DFT results

compound	space group	method	result
LaBi2RuO8	Cmmm	DFT-r2SCAN	magnitude of the Bi quadrupole coupling constant 313 MHz; highest nuclear quadrupole resonance frequency of bismuth 50.3 MHz; V_zz at the Ru nucleus 9.74 ×10²¹ V/m²; Ru-site field-gradient asymmetry parameter 0.25; magnitude of the Ru quadrupole coupling constant 108 MHz; highest nuclear quadrupole resonance frequency of ruthenium 32.1 MHz
NbVPt4	Pmmm	DFT-r2SCAN	magnitude of the V quadrupole coupling constant 3.36 MHz; highest nuclear quadrupole resonance frequency of vanadium 0.687 MHz
VNiAl2	P4/mmm	DFT-r2SCAN	magnitude of the Ni quadrupole coupling constant 5.85 MHz; highest nuclear quadrupole resonance frequency of nickel 2.93 MHz; V_zz at the Al nucleus -0.84 ×10²¹ V/m²; Al-site field-gradient asymmetry parameter 0.00; magnitude of the Al quadrupole coupling constant 2.98 MHz; highest nuclear quadrupole resonance frequency of aluminum 0.895 MHz
HfNF	P21/c	DFT-r2SCAN	magnitude of the N quadrupole coupling constant 0.256 MHz; highest nuclear quadrupole resonance frequency of nitrogen 0.247 MHz; V_zz at the F nucleus 4.82 ×10²¹ V/m²; F-site field-gradient asymmetry parameter 0.99
Mg2Ir5B2As	P4/mbm	DFT-r2SCAN	magnitude of the B quadrupole coupling constant 0.381 MHz; highest nuclear quadrupole resonance frequency of boron 0.209 MHz; V_zz at the As nucleus 4.77 ×10²¹ V/m²; As-site field-gradient asymmetry parameter 0.00; magnitude of the As quadrupole coupling constant 35.9 MHz; highest nuclear quadrupole resonance frequency of arsenic 17.9 MHz
NpOCl	R-3m	r2SCAN+rVV10	magnitude of the Cl quadrupole coupling constant 2.05 MHz; highest nuclear quadrupole resonance frequency of chlorine 1.04 MHz
La2ZrTiIr2	Ibam	DFT-r2SCAN	magnitude of the Zr quadrupole coupling constant 28.3 MHz; highest nuclear quadrupole resonance frequency of zirconium 8.00 MHz; V_zz at the Ti nucleus 2.59 ×10²¹ V/m²; Ti-site field-gradient asymmetry parameter 0.56; magnitude of the Ti quadrupole coupling constant 15.5 MHz; highest nuclear quadrupole resonance frequency of titanium 3.21 MHz
PdIn4	P4/mmm	DFT-r2SCAN	magnitude of the In quadrupole coupling constant 222 MHz; highest nuclear quadrupole resonance frequency of indium 36.8 MHz
LaNi2Ga3	Cmcm	DFT-r2SCAN	magnitude of the Ni quadrupole coupling constant 6.62 MHz; highest nuclear quadrupole resonance frequency of nickel 3.39 MHz
MgZrMn2Ge2	P4mm	DFT-r2SCAN	magnitude of the Zr quadrupole coupling constant 21.1 MHz; highest nuclear quadrupole resonance frequency of zirconium 6.32 MHz; V_zz at the Mn nucleus -2.07 ×10²¹ V/m²; Mn-site field-gradient asymmetry parameter 0.22; magnitude of the Mn quadrupole coupling constant 16.5 MHz; highest nuclear quadrupole resonance frequency of manganese 4.90 MHz
La6Sb4O12Te3	Fd-3m	DFT-r2SCAN	magnitude of the Sb quadrupole coupling constant 425 MHz; highest nuclear quadrupole resonance frequency of antimony 127 MHz; V_zz at the O nucleus 6.30 ×10²¹ V/m²; O-site field-gradient asymmetry parameter 0.19; magnitude of the O quadrupole coupling constant 3.90 MHz; highest nuclear quadrupole resonance frequency of oxygen 1.16 MHz
KHgAlF6	P-31c	DFT-r2SCAN	magnitude of the Al quadrupole coupling constant 0.540 MHz; highest nuclear quadrupole resonance frequency of aluminum 0.162 MHz; V_zz at the F nucleus -6.41 ×10²¹ V/m²; F-site field-gradient asymmetry parameter 0.90
LiBiBr4	C2/m	r2SCAN+rVV10	magnitude of the Bi quadrupole coupling constant 279 MHz; highest nuclear quadrupole resonance frequency of bismuth 46.4 MHz
Zn6Ga2Al	P-1	DFT-r2SCAN	magnitude of the Al quadrupole coupling constant 2.92 MHz; highest nuclear quadrupole resonance frequency of aluminum 0.779 MHz
RaFeIO6	P312	DFT-r2SCAN	magnitude of the I quadrupole coupling constant 4.28 MHz; highest nuclear quadrupole resonance frequency of iodine 1.28 MHz; V_zz at the O nucleus 13.2 ×10²¹ V/m²; O-site field-gradient asymmetry parameter 0.20; magnitude of the O quadrupole coupling constant 8.16 MHz; highest nuclear quadrupole resonance frequency of oxygen 2.43 MHz
Ga(SO4)(OH)	C2/c	DFT-r2SCAN	magnitude of the H quadrupole coupling constant 0.279 MHz; highest nuclear quadrupole resonance frequency of hydrogen 0.219 MHz; V_zz at the S nucleus 1.05 ×10²¹ V/m²; S-site field-gradient asymmetry parameter 0.96; magnitude of the S quadrupole coupling constant 1.77 MHz; highest nuclear quadrupole resonance frequency of sulfur 1.01 MHz
CsIOF4	Pnma	DFT-r2SCAN	magnitude of the I quadrupole coupling constant 1443 MHz; highest nuclear quadrupole resonance frequency of iodine 433 MHz; V_zz at the O nucleus 16.3 ×10²¹ V/m²; O-site field-gradient asymmetry parameter 0.01; magnitude of the O quadrupole coupling constant 10.1 MHz; highest nuclear quadrupole resonance frequency of oxygen 3.03 MHz
CrFe14Al	P4/mmm	DFT-r2SCAN	magnitude of the Al quadrupole coupling constant 0.718 MHz; highest nuclear quadrupole resonance frequency of aluminum 0.215 MHz
C6H4KNO3	P21/c	r2SCAN+rVV10	magnitude of the N quadrupole coupling constant 1.10 MHz; highest nuclear quadrupole resonance frequency of nitrogen 1.09 MHz
Sc2MgC	R-3m	DFT-r2SCAN	magnitude of the Mg quadrupole coupling constant 6.08 MHz; highest nuclear quadrupole resonance frequency of magnesium 1.82 MHz; V_zz at the C nucleus 0.58 ×10²¹ V/m²; C-site field-gradient asymmetry parameter 0.00
C6H12N2S2	P21/c	r2SCAN+rVV10	magnitude of the S quadrupole coupling constant 41.9 MHz; highest nuclear quadrupole resonance frequency of sulfur 22.3 MHz
KAsClF3	P-1	DFT-r2SCAN	magnitude of the As quadrupole coupling constant 177 MHz; highest nuclear quadrupole resonance frequency of arsenic 88.9 MHz; V_zz at the Cl nucleus -3.99 ×10²¹ V/m²; Cl-site field-gradient asymmetry parameter 0.22; magnitude of the Cl quadrupole coupling constant 7.88 MHz; highest nuclear quadrupole resonance frequency of chlorine 3.97 MHz
BaGa2TeO6	C2/c	DFT-r2SCAN	magnitude of the Ga quadrupole coupling constant 25.2 MHz; highest nuclear quadrupole resonance frequency of gallium 13.4 MHz; V_zz at the Te nucleus -43.5 ×10²¹ V/m²; Te-site field-gradient asymmetry parameter 0.28
Ba2Pd7ZnP3	I-4m2	DFT-r2SCAN	magnitude of the Zn quadrupole coupling constant 0.493 MHz; highest nuclear quadrupole resonance frequency of zinc 0.148 MHz
Ba4Pd4In	P42/n	DFT-r2SCAN	magnitude of the Pd quadrupole coupling constant 153 MHz; highest nuclear quadrupole resonance frequency of palladium 44.2 MHz; V_zz at the In nucleus 6.83 ×10²¹ V/m²; In-site field-gradient asymmetry parameter 0.00; magnitude of the In quadrupole coupling constant 127 MHz; highest nuclear quadrupole resonance frequency of indium 21.2 MHz
Rb4IrSbCl12	P4/mmm	r2SCAN+rVV10	magnitude of the Sb quadrupole coupling constant 12.0 MHz; highest nuclear quadrupole resonance frequency of antimony 3.61 MHz
ScAg2Zn	I-4m2	DFT-r2SCAN	magnitude of the Zn quadrupole coupling constant 5.46 MHz; highest nuclear quadrupole resonance frequency of zinc 1.64 MHz
Ca5Ga2Al	I4/mcm	DFT-r2SCAN	magnitude of the Al quadrupole coupling constant 1.61 MHz; highest nuclear quadrupole resonance frequency of aluminum 0.483 MHz
Ba2LaInTe5	Cmc21	r2SCAN+rVV10	magnitude of the In quadrupole coupling constant 136 MHz; highest nuclear quadrupole resonance frequency of indium 20.9 MHz
AlCrTiO6	P42nm	r2SCAN+U	magnitude of the Cr quadrupole coupling constant 22.9 MHz; highest nuclear quadrupole resonance frequency of chromium 11.4 MHz; V_zz at the Ti nucleus 2.41 ×10²¹ V/m²; Ti-site field-gradient asymmetry parameter 0.32; magnitude of the Ti quadrupole coupling constant 14.4 MHz; highest nuclear quadrupole resonance frequency of titanium 3.06 MHz
BaNi2P4	Fddd	DFT-r2SCAN	magnitude of the Ni quadrupole coupling constant 7.23 MHz; highest nuclear quadrupole resonance frequency of nickel 3.64 MHz; V_zz at the P nucleus -7.76 ×10²¹ V/m²; P-site field-gradient asymmetry parameter 0.96
CsNaZn3O4	Cm	DFT-r2SCAN	magnitude of the Na quadrupole coupling constant 5.86 MHz; highest nuclear quadrupole resonance frequency of sodium 2.95 MHz